Calculated properties

Within WC, CuMg₃O₄ (Pm3̄m) (remark: doubtful: it includes the strain energy of another functional's geometry) is found to have an energy of mixing from MgO and CuO in the Fm-3m structure of -23.65 meV/atom.